Simulation summary

| Formula | Symmetry | Case | Method | Result |
|---|---|---|---|---|
| ZnGe0.25Sn0.75P2 | I-42d | disordered solid solution | r²SCAN | average tin–phosphorus nearest-neighbour (NN) separation 2.51 Å; average germanium–phosphorus nearest-neighbour (NN) separation 2.36 Å |
| YGa0.5Ge0.5 | Cmcm | disordered solid solution | r²SCAN | ⟨dNN(Ge–Ge)⟩ 2.68 Å; average germanium–gallium nearest-neighbour (NN) separation 2.61 Å; ⟨dNN(Ga–Ga)⟩ 2.58 Å |
| YTa0.5Nb0.5O4 | C2/c | disordered solid solution | r²SCAN | average niobium–oxygen nearest-neighbour (NN) separation 1.89 Å; average tantalum–oxygen nearest-neighbour (NN) separation 1.90 Å |
| CaAl0.25V1.75O4 | P21/c | disordered solid solution | r²SCAN+U | average vanadium–oxygen nearest-neighbour (NN) separation 2.04 Å; average aluminum–oxygen nearest-neighbour (NN) separation 1.95 Å |
| SrRu1.5Sb0.5O6 | P-31m | random alloy | r²SCAN | average ruthenium–oxygen nearest-neighbour (NN) separation 1.95 Å; average antimony–oxygen nearest-neighbour (NN) separation 1.99 Å |
| Fe0.5Cr1.5O3 | R-3c | random alloy | r²SCAN+U | average iron–oxygen nearest-neighbour (NN) separation 2.03 Å; average chromium–oxygen nearest-neighbour (NN) separation 2.00 Å |
| Sc0.5Y1.5Si2O7 | C2/m | disordered solid solution | r²SCAN | average yttrium–oxygen nearest-neighbour (NN) separation 2.27 Å; average scandium–oxygen nearest-neighbour (NN) separation 2.15 Å |
| Mn5Si1.5Ge1.5 | P63/mcm | disordered solid solution | r²SCAN | average manganese–silicon nearest-neighbour (NN) separation 2.51 Å; average manganese–germanium nearest-neighbour (NN) separation 2.55 Å; ⟨dNN(Si–Si)⟩ 2.80 Å; average silicon–germanium nearest-neighbour (NN) separation 2.86 Å; ⟨dNN(Ge–Ge)⟩ 2.90 Å |
| Sc2Ge0.7Si1.3O7 | C2/m | random alloy | r²SCAN | average germanium–oxygen nearest-neighbour (NN) separation 1.74 Å; average silicon–oxygen nearest-neighbour (NN) separation 1.63 Å |
| YMn0.75Ti0.25O3 | Pnma | disordered solid solution | r²SCAN+U | average titanium–oxygen nearest-neighbour (NN) separation 1.97 Å; average manganese–oxygen nearest-neighbour (NN) separation 2.06 Å |
| BaAg1.5Mg0.5Ge2 | I4/mmm | disordered solid solution | r²SCAN | average magnesium–germanium nearest-neighbour (NN) separation 2.76 Å; average silver–germanium nearest-neighbour (NN) separation 2.74 Å |
| As0.25Ga1.75O3 | C2/m | disordered solid solution | r²SCAN | average gallium–oxygen nearest-neighbour (NN) separation 1.95 Å; average arsenic–oxygen nearest-neighbour (NN) separation 2.08 Å |
| Cu2CdSiSe3S | Pmn21 | random alloy | r²SCAN | average copper–selenium nearest-neighbour (NN) separation 2.42 Å; average copper–sulfur nearest-neighbour (NN) separation 2.29 Å; average cadmium–selenium nearest-neighbour (NN) separation 2.66 Å; average cadmium–sulfur nearest-neighbour (NN) separation 2.58 Å; average silicon–selenium nearest-neighbour (NN) separation 2.30 Å; average silicon–sulfur nearest-neighbour (NN) separation 2.16 Å |